First-principles data

Compound & Symmetry & System & Functional & Remark & Result \\
\hline
Pd4Ag2Hg & Immm & - & r2SCAN meta-GGA & - & DOS within ~0.2 eV of EF 0.577 states/eV per atom \\
Bi2Se3 & R-3m & at 2 GPa & LAK & - & DOS within ~0.2 eV of EF 0.139 states/eV per atom \\
rhombohedral intermetallic Nb2PtCo3 & R-3m, #166 & +2% axial strain in the [1-100] direction & HSE06 hybrid DFT & - & DOS within ~0.2 eV of EF 0.521 states/eV per atom \\
orthorhombic magnesium zinc lanthanum germanide MgZnLa2Ge2 & Immm, #71 & using the MgZnLa2Sn2 cell parameters & r2SCAN+SOC & - & DOS within ~0.2 eV of EF 0.434 states/eV per atom \\
CsCl-type scandium monoantimonide & - & - & LAK & - & DOS within ~0.2 eV of EF 1.083 states/eV per atom \\
tetragonal intermetallic Pd7In & I4/mmm, #139 & pressurized to 2.5 GPa & LDA (VWN) & - & DOS within ~0.2 eV of EF 1.295 states/eV per atom \\
MoW6Al & R-3m & - & r2SCAN+SOC & - & DOS within ~0.2 eV of EF 0.495 states/eV per atom \\
trigonal intermetallic Ir2Ni & P-3m1, #164 & biaxially strained by +1.5% in the (11-20) plane, cell otherwise fixed & DFT (PBEsol) & - & DOS within ~0.2 eV of EF 1.384 states/eV per atom; average Fermi velocity 3.708 10⁵ m/s; E(ε) − E(0) 13.60 meV/atom; mean in-plane normal stress in the tension-positive convention 10.78 GPa \\
monoclinic cobalt diselenide & C2/m, #12 & - & r2SCAN+rVV10 & - & DOS within ~0.2 eV of EF 0.294 states/eV per atom \\
trigonal FeAcO6Br & P312, #149 & - & r2SCAN meta-GGA & doubtful: the run may have ended in a false, metastable or unconverged electronic or spin state & DOS within ~0.2 eV of EF 0.441 states/eV per atom; spin polarization near EF -4.64 %; largest local spin magnetic moment μ_spin 2.725 μ_B \\
rhombohedral intermetallic Ca2TiRh3 & R-3m, #166 & (11-20) in-plane biaxial strain of +3.6% & r2SCAN meta-GGA & - & DOS within ~0.2 eV of EF 0.844 states/eV per atom; E(ε) − E(0) 26.81 meV/atom; mean in-plane normal stress in the tension-positive convention 6.390 GPa \\
hexagonal titanium(IV) selenide & P6_3mc, #186 & pressurized to 3 GPa & OFR2 & doubtful: the average over energy may be far from the value at the Fermi level itself, and can even change the other way & DOS within ~0.2 eV of EF 0.312 states/eV per atom \\
cubic intermetallic HfIr & Pm-3m, #221 & using the TiIr cell parameters & DFT-LDA & - & DOS within ~0.2 eV of EF 0.769 states/eV per atom; average Fermi velocity 6.924 10⁵ m/s \\
monoclinic scandium carbide ScC2 & C2/m, #12 & - & DFT (PBEsol) & - & DOS within ~0.2 eV of EF 0.110 states/eV per atom; G_Hill 65.50 GPa; isotropic Young's modulus in the Voigt–Reuss–Hill (VRH) scheme 167.3 GPa; Hill-averaged Poisson ratio 0.277; polycrystalline longitudinal sound velocity 7.775 km/s; isotropic aggregate VS 4.316 km/s \\
orthorhombic Al3Pd2RhY2La & Amm2, #38 & +3% axial strain in the [001] direction & PBEsol+SOC & - & DOS within ~0.2 eV of EF 0.686 states/eV per atom \\
B2 ruthenium monoaluminide & - & +4.5% [001]/[110] shear strain & HSE06 hybrid DFT & - & DOS within ~0.2 eV of EF 0.627 states/eV per atom; average Fermi velocity 6.653 10⁵ m/s; E(ε) − E(0) 12.11 meV/atom; shear stress τ 6.337 GPa \\